1. ordered Sn0.375Ge0.625S (space group Cm), ordered Cm structure with 38% unlike-atom pairs: DFT-PBEsol density 4.868 g/cm³, mean distance to the nearest neighbour 2.609 Å, lattice constant a 6.789 Å, lattice constant b 3.861 Å, lattice constant c 25.48 Å, β of the conventional cell 94.58 °
2. Ti2VSe6 (space group C2/m): PET-OMat-S (machine-learned potential) (remark: doubtful: it includes the strain energy of another functional's geometry) formation energy -0.95 eV per atom
3. LaYbSe2S (space group Cmc21), +2.25% strain along [010], no Poisson relaxation: DFT (r2SCAN) (remark: 4f levels left out) hole mass (harmonic mean over directions) 0.535 m_e, energy relative to the unstrained cell 3.665 meV/atom, uniaxial stress, positive in tension 2.045 GPa
4. Pt3Ni (space group P4/mmm), uniaxial [001] strain of -0.8%: DFT-PBEsol lattice constant a 2.736 Å, lattice constant c 7.442 Å, density 19.19 g/cm³, mean distance to the nearest neighbour 2.619 Å, shortest distance from Pt to its first shell of neighbours 2.580 Å, longest distance from Pt to its first shell of neighbours 2.793 Å
5. BaCa2Cu2Ga2 (space group R-3m): DFT (r2SCAN) (remark: doubtful: two programs disagree under PBEsol) lattice constant c 33.73 Å
6. AgAuSnO2 (space group C2/c): SCAN+rVV10 hole mass (harmonic mean over directions) 0.364 m_e
7. A-type cerium(III) oxide: DFT-PBEsol magnetic moment 0.40 μB per atom
8. CsSbN2 (space group Fd-3m), pressure: 2 GPa: hybrid DFT (HSE06) computed band gap 1.67 eV
9. ordered Mg0.6Hg0.4S0.6Te0.4 (space group I-4m2): hybrid DFT (HSE06) density 4.959 g/cm³, mean distance to the nearest neighbour 2.575 Å, lattice constant a 4.325 Å, lattice constant c 29.55 Å, mean distance from the Mg site to its 4 nearest neighbours 2.579 Å
10. CO2 (space group Pa-3): N12-SX computed band gap 8.84 eV
11. Y6FeO12 (space group R-3): DFT (r2SCAN) computed band gap 0.00 eV
12. PtAuAg10 (space group Cm), uniaxial [010] strain of -0.8%: EAM (force field) volume 16.7 Å³ per atom
13. C8H2F4S4 (space group C2/m), pressure: 4.5 GPa: HLE17 computed band gap 2.07 eV
14. Ta6FeSb2 (space group P-62m): r2SCAN-L density of states within about 0.2 eV of the Fermi level 0.602 states/eV per atom
15. PdFeO2 (space group R-3m): hybrid DFT (HSE06) (remark: doubtful: the result may owe much to the strain of another method's geometry) largest spin moment on one atom 1.061 μB
16. ordered GeS0.25Te0.75 (space group R3m): DFT (r2SCAN) elastic constant C33 33.20 GPa, elastic constant C44 33.36 GPa, Poisson's ratio (Hill average) 0.237, longitudinal speed of sound in a polycrystal 3.445 km/s, transverse speed of sound in a polycrystal 2.023 km/s, elastic Debye temperature 223.8 K
17. 2H-tantalum disulfide (space group P63/mmc), uniaxial [1-100] strain of -1.2%: OFR2 density of states within about 0.2 eV of the Fermi level 0.778 states/eV per atom
18. LaYScAlO6 (space group R3), uniaxial [11-20] strain of -0.5%: DFT (r2SCAN) (remark: doubtful) hole mass (harmonic mean over directions) 1.825 m_e
19. TaRe3S5Te3 (space group P3m1): r2SCAN+D3(BJ) density 8.761 g/cm³, mean distance to the nearest neighbour 2.486 Å, lattice constant a 3.295 Å, mean distance from the Re site to its 6 nearest neighbours 2.560 Å
20. PNO2F6 (space group C2/m), -1% equibiaxial strain in (001): r2SCAN+D3(BJ) longest distance from F to its first shell of neighbours 1.621 Å, strain normal to the (001) plane 0.755 %
21. Zr3CrAl3Si2 (space group P-62m): PBEsol+SOC magnetic moment 0.12 μB per atom
22. half-Heusler TiNiPb (space group F-43m): DFT (r2SCAN) computed band gap 0.39 eV
23. Al3S2 (space group R-3m): MACE-MPA-0 (machine-learned potential) bulk modulus 40 GPa
24. AlB2N3 (space group Cmc21): DFT (LDA) (remark: doubtful: it includes the strain energy of another functional's geometry) formation energy -1.44 eV per atom